First-principles data

a Si dangling bond (backed by three Si) near the interface of SiO2 on Si0.75Ge0.25(001) strained to Si, 0.8 Å into the Si0.75Ge0.25 from interface 2, total charge 0, reaction: Si• + H2O → Si-OH + H by RPBE (remark: one path at one site in one model; the bonds that change differ from those named; the released atom ends up bonded, not free; the reactants have a lower arrangement; not checked against measurements) => initial-state energy relative to the isolated neutral dangling bond and gas-phase H₂O 0.41 eV
Si dangling bond (backed by two Si and one O) near the interface of SiO2 on Si(001) (model 3), 0.7 Å into the Si from interface 2, total charge 0, reaction: Si• + H2O → Si-OH + H by HISS (remark: one path at one site in one model; the released atom ends up bonded, not free; an end point may not be fully relaxed; not checked against measurements) => initial-state energy relative to the isolated neutral dangling bond and gas-phase H₂O 1.08 eV